Calculated properties

Q: What does r2SCAN give for Cs3LuSb2O6 (P-3m1)?
A: The average volume per atom is 21.9 Å^3/atom.

Q: What does r²SCAN+rVV10 give for Ba3BiN (P63/mmc)?
A: The basal-plane hole effective mass is 0.47 m₀ and the hole effective mass along the c axis is 0.18 m₀.